Simulation summary

| Compound | Symmetry | System | experiment | Method | Remark | Result |
|---|---|---|---|---|---|---|
| ScCu₂InO₄ | C2/m | - | - | PET-OMAD-S+D3(BJ) (machine-learned potential) | - | volume 13 Å3/atom |
| Rb₄NiFe₂O₆ | C2/m | - | - | r²SCAN | - | net magnetic moment μ 0.5 μ_B/atom |
| SrMn2As2 | P-3m1 | spins alternating (11-20) planes | - | LDA | doubtful: it includes the strain energy of another functional's geometry | total energy relative to the ferromagnetically initialized calculation 70.79 meV per Mn atom |
| CaBeS₄ | P2₁/c | - | - | GGA-PBE | - | volume 19 Å3/atom |
| TaWNi6 | P-6m2 | - | - | PET-OMat-S (machine-learned potential) | - | lowest optical phonon frequency at Γ (imaginary shown as negative) 94.81 1/cm |
| ordered W₀.₂₅Mo₀.₇₅S₀.₇₅Te₁.₂₅ | Pm | 3 GPa | - | vdW-DF | - | conduction-band effective mass 0.80 m₀ |
| Ca₂BiNbO₆ | Amm2 | - | - | r²SCAN | - | ρ_calc 3.778 g/cm³; average nearest-neighbor distance 2.001 Å; a 7.421 Å; unit cell dimension b 5.958 Å; cell length c 9.505 Å; Ca-site bond length averaged over the 11 nearest neighbours 3.113 Å |
| Ag₂CoMn₃O₈ | R3m | - | - | PBE+U | - | largest on-site spin moment 3.420 Bohr magnetons |
| SnBi2Se4 | - | sheet | - | GGA-PBEsol | doubtful | ionization potential 5.2 eV |
| KNbO3 | Pm-3m | +2.4% uniaxial strain along [111] | unstrained KNbO3 (cubic, Pm-3m): highest zone-centre phonon 826 cm⁻¹ (710 K, LO3 mode, IR reflectance) | GGA-PBEsol | without LO-TO splitting | top zone-centre optical mode 495 1/cm |
| Ba₂NbTiO₆ | P4/mmm | - | - | PET-OMat-S (machine-learned potential) | - | volume 14 Å3/atom |
| TiCu | P-6m2 | 3 GPa | - | LDA | - | DOS within ~0.2 eV of E_F 1.119 states/eV per atom; average Fermi velocity 2.814 10⁵ m/s |